Computed values

ordered KBr0.5Cl2.5 (P2_1/m, monoclinic) was studied in r2SCAN+rVV10, where its volume per atom equals 27 Å3/atom.
Within DFT-r2SCAN, NiMgAs (Pnma, orthorhombic) is found to have a volume per atom of 15 Å3/atom.
Within r2SCAN+rVV10, CuSe2Cl (P2_1/c, monoclinic) is found to have a volume per atom of 23 Å3/atom.
TaKOCl4 (C2/m, monoclinic) was studied in DFT-r2SCAN, where its volume per atom equals 25 Å3/atom.
Au2CaCl4 (I4/mcm, tetragonal) was studied in DFT-HSE06, where its volume per atom equals 26 Å3/atom.
Within DFT-HSE06, CaB3C4N (P-6m2, hexagonal) is found to have a volume per atom of 12 Å3/atom.
AlKGe2O6 (P-31m, trigonal) was studied in HSE06+D3, where its volume per atom equals 13 Å3/atom.
Within DFT-r2SCAN, InRh2Sc (Fm-3m, cubic) is found to have a volume per atom of 16 Å3/atom.
Within DFT-r2SCAN, Sr2WO5 (C2/c) (no spin) is found to have a volume per atom of 14 Å3/atom.
Within DFT-r2SCAN, calcium hydride fluoride (F-43m, cubic) is found to have a volume per atom of 13 Å3/atom.
Within DFT-PBE, In4Pt2Mg (P4/mmm, tetragonal) is found to have a volume per atom of 21 Å3/atom.
half-Heusler PtTiSb was studied in DFT-r2SCAN, where its volume per atom equals 20 Å3/atom.
Within DFT-r2SCAN, AuAgSr2Ge2 (P-6m2, hexagonal) is found to have a volume per atom of 26 Å3/atom.
Within DFT-r2SCAN, W2NaO6 (P4/m, tetragonal) is found to have a volume per atom of 13 Å3/atom.
ZnFe3C (R-3m, rhombohedral) was studied in DFT-r2SCAN, where its volume per atom equals 11 Å3/atom.
Li2PtP (P63/mmc) was studied in DFT-r2SCAN, where its volume per atom equals 14 Å3/atom.